Compound & System & Theory & Vertical displacement of SiF at 8.8 fs [Å] & Vertical displacement of SiF at 19.3 fs [Å] & Vertical displacement of SiF at 31.3 fs [Å] & Vertical displacement of SiF at 44.8 fs [Å] & Vertical displacement of SiF at 61.3 fs [Å] & Vertical displacement of SiF at 79.3 fs [Å] \\
\hline
surface obtained by adding 1.7 HF units per nm² to clean Si(100) with p(2×2) dimer buckling & recoil ejection of SiF from the surface, SiF with 3 Si-Si bonds to the surface given 8.453 eV of translational energy straight out along the normal, its Si starting 1.50 Å under the highest atom, single run in a 1.18 nm² cell at 0 K & r2SCAN molecular dynamics & 0.51 & 1.05 & 1.55 & 2.02 & 2.53 & 3.02 \\